Calculated properties

When a 2D sheet of TiHfS$_6$ (+2% biaxial strain in its plane) is calculated with DFT (LDA) (remark: doubtful), the electron affinity is 5.44 eV.

We ran DFT (LDA) on rhombohedral NaICl$_2$ in R$\bar{3}$m and found that its hole mass (harmonic mean over directions) is 1.308 m_e.